Simulation summary

| Formula | Symmetry | Case | Functional | Shortest Hf–O bond length, q = -1 [Å] | Displacement of Hf from the lattice site in charge state -1 [Å] |
|---|---|---|---|---|---|
| MgAl2O4 spinel | Fd-3m | Hf on Mg's site | HSE06 hybrid DFT | 1.98 | 0.21 |